r²SCAN+rVV10 run on Rb2Co2NiS4 (Fmmm), (110) surface, 9.8 Å film finished: surface energy = 0.92 J/m²
MACE-MPA-0 (machine-learned potential) run on tetragonal Nb8Sn intermetallic (I4/mmm) (remark: without LO-TO splitting) finished: highest zone-center phonon = 207 cm⁻¹
GGA-PBEsol run on orthorhombic Sn2HfSiO8 (Immm) finished: hole mass (harmonic mean over directions) = 1.608 m_e, shear modulus (Hill average) = 94.17 GPa, Young's modulus (Hill average) = 245.7 GPa, Poisson's ratio (Hill average) = 0.305, longitudinal speed of sound in a polycrystal = 6.878 km/s, transverse speed of sound in a polycrystal = 3.644 km/s
r²SCAN+D3(BJ) run on NbSiSe (P4/nmm), sheet, 3 layers finished: density of states within about 0.2 eV of the Fermi level = 0.384 states/eV per atom